C$_6$H$_6$Br$_2$N$_2$O (P-1) / HSE06+D3(BJ) / calculated band-gap energy: 3.92 eV
Mg7CdSi4 (P-43m) / B3PW91 / calculated band-gap energy: 0.40 eV
Sc$_4$Ca$_3$O$_9$ (R3) / DD-r2SCANH / calculated band-gap energy: 6.64 eV
Al$_5$In$_2$P$_6$As (R3m), biaxial ε$_∥$ = +1.5%, (11-20) plane / DFT-HSE06 / calculated band-gap energy: 1.88 eV
PdCs$_2$F$_3$Br (Amm2), biaxial ε$_∥$ = -1.5%, (001) plane / DFT-HSE06 / calculated band-gap energy: 3.43 eV
Na2ZnSnCl6 (R3) / DD-r2SCANH / calculated band-gap energy: 4.70 eV
CrTi$_2$N$_3$ (I4/mmm), biaxial ε$_∥$ = -2.25%, (001) plane / DFT (LDA) / calculated band-gap energy: 0.00 eV
Ga$_6$PAs$_5$ (C2), uniaxially strained by +3% along [100] / GW (G0W0@PBEsol) / calculated band-gap energy: 1.18 eV
SiAsH$_6$F (R3m) / RS-DDH / calculated band-gap energy: 7.69 eV
CaMg2S3 (C2/m) / WC / calculated band-gap energy: 3.01 eV
stannite-type SnHgCu$_2$Se$_4$, biaxial ε$_∥$ = -1.2%, (001) plane / DFT-PBEsol / calculated band-gap energy: 0.00 eV [measured: unstrained SnHgCu2Se4 (stannite, I-42m): band gap 0.17 eV (300 K, direct)]
Ag$_2$Rb$_2$Cs$_2$PAs (Pm) / DFT-HSE06 / calculated band-gap energy: 1.73 eV